First-principles data

beta-SrCN2 (R-3m)
functional: PBE0@PBE
theoretical lowest direct band-gap energy E_dir: 6.111 eV

O₄RuSi (I4₁md, #109)
functional: DFT (LDA)
volume per atom: 8.9 Å³ per atom

AsSiW (P4/nmm, #129)
functional: DFT (PBE)
frequency of the lowest Γ-point optical mode (negative values denote imaginary frequencies): 111.4 1/cm

cubic aluminum nitride (F4̄3m, #216)
functional: HSE06@PBE
theoretical bandgap energy: 4.61 eV
expt.: band gap = 5.34 eV (zincblende)